Computed values

Calculations on Heusler AlZrPd2 (compare: structure) with GGA-PBEsol yield a PBEsol band gap of 0.00 eV. As measured, it has a band gap of 0 eV (Heusler, a metal, no gap). Calculations on a (001) slab of Ru2YSi2 in I4/mmm with learned potential, on a structure that it relaxed and DFT didn't yield a CO adsorption energy from a machine learning potential (structure relaxed with that potential, not DFT) of -0.57 eV. Calculations on PtK2As2 in Cmcm with r²SCAN yield a mass per unit volume of 5.00 g/cc, an E_hull (compound itself excluded from the hull) of 7 meV per atom and a cohesion energy of 3.24 eV per atom. Calculations on a (2-1-11) slab of Zr2O in P-31m with r²SCAN yield a WF of 3.65 eV. Calculations on Au3Rb3As2 in R-3m with r²SCAN yield a theoretical smallest direct band-gap energy Eg,dir of 1.59 eV. Calculations on Ir2Ac4NCl in R-3m (ISPIN = 1) with r2SCAN+D4 yield a formation enthalpy of -1.08 eV per atom. With r2SCAN+rVV10, we obtain for SrTe2 in I4/mcm a formation enthalpy of -1.35 eV per atom. With r2SCAN+rVV10, we obtain for WBi23Te24Se24 in P1 a formation enthalpy of -0.26 eV per atom. With HSE06, we obtain for MgAg3F6 in P2_1/c a theoretical bandgap of 2.08 eV. Calculations on Pd5Sc4Sr in P4/mmm with r²SCAN yield a mass per unit volume of 6.91 g/cc, an E_hull (compound itself excluded from the hull) of 10 meV per atom, a cohesion energy of 4.68 eV per atom and an electronic DOS g(EF) of 0.54 per eV per atom. With r2SCAN+U, we obtain for V3NiO8 in P1 a V/N of 11.4 A^3/atom. With r²SCAN, we obtain for a (210) slab of CoHfAs in Pnma a r²SCAN adsorption energy of H of -0.86 eV, a r2SCAN-calculated adsorption energy E_ads for OH of -1.363 eV and a ΔE(H*) − ΔE(OH*) computed with r2SCAN of 0.50 eV. Calculations on scandium chromite in R-3 with r²SCAN yield a formation enthalpy of -3.10 eV per atom. With r²SCAN, we obtain for Ti4ZnN2 in Cmcm a formation enthalpy of -1.28 eV per atom. With HSE06, we obtain for Sr4LaO10B3 in Cm a theoretical bandgap of 5.72 eV. With r²SCAN, we obtain for LaMgIn5 in P4/mmm a shear modulus of elasticity of 24 GPa and an E of 61 GPa. With r²SCAN, we obtain for Bi2MgO4 in C2/m an ε_elec from r2SCAN of 4.96. Calculations on a (103) slab of pentaniobium trisilicide in I4/mcm with r²SCAN yield a specific surface energy of 2.70 J/m2. Calculations on the (10-16) surface of Y4SiN3 in P63/mmc with r²SCAN yield a specific surface energy of 1.51 J/m2. With r²SCAN, we obtain for MnNi4Ga3 in P4/mmm a mass per unit volume of 8.64 g/cc, an E_hull (compound itself excluded from the hull) of 32 meV per atom, a cohesion energy of 4.16 eV per atom and an electronic DOS g(EF) of 0.48 per eV per atom. With r2SCAN+rVV10, we obtain for B1 magnesium selenide a V/N of 20.3 A^3/atom. Calculations on Ce2FeRu3 in R-3m with r2SCAN+rVV10 yield a V/N of 17.3 A^3/atom. With r2SCANh, we obtain for Cd15Mg8SiS24 in P1 a formation enthalpy of -1.06 eV per atom. Calculations on AlSiCN in Pmc21 with HSE06 yield a formation enthalpy of -0.86 eV per atom.